Computed values

ZrTiSe4 (P2/m), Al substituting for Zr, 1 in 4; HSE06+D3(BJ) (remark: doubtful: it includes the strain energy of another functional's geometry); energy of substitution: 2.8 eV
Ba₅Ag(110) (P4/mmm, No. 123), 8.8 Å film; GGA-PBEsol; density of states within about 0.2 eV of the Fermi energy: 1.540 states/eV per atom
Ti₇Nb₃Ga₃Sb₃ (P-62m, No. 189), Ga_Sb× center, 32-atom cell; LDA; density of states within about 0.4 eV of the Fermi energy: 0.891 states/eV per atom
RuPtP, (110) film, about 8 Å thick, with Au for the outermost Pt; v2-sregTM; workfunction: 4.7 eV